DFT results

rev-vdW-DF2 run on Mo₃O₁₂W in No. 6, +0.75% [010]/[100] shear strain finished: hole mass (harmonic mean over directions) = 1.818 m_e, energy relative to the unstrained cell = 0.154 meV/atom, shear stress = 0.517 GPa
GW (G₀W₀@LDA) run on AlInN₃Sc in No. 156 finished: computed smallest direct gap = 3.534 eV
r2SCAN meta-GGA run on OsTeSe in Pmn21 finished: elastic Debye temperature = 350.8 K
DFT-LDA run on CoNi in Fd-3m (remark: doubtful: it includes the strain energy of another functional's geometry) finished: formation energy = 0.01 eV/atom
PBE+U run on BiLiO₄V in No. 74 finished: volume = 14.1 Å³/atom
r2SCAN meta-GGA run on LiNaSb₂Se₄ in No. 25, ε_[001] = +2%, uniaxial finished: longest distance from Li to its first shell of neighbours = 2.857 Å, mean transverse strain = -0.300 %
DFT-LDA run on SiGe in P21/m finished: lowest optical phonon at the zone centre (negative if imaginary) = 84.85 cm⁻¹
MACE-MPA-0 (machine-learned potential) run on Bi in Im-3m, at 0.5 GPa finished: elastic constant C11 = 51.64 GPa, elastic constant C12 = 60.56 GPa, elastic constant C44 = 23.79 GPa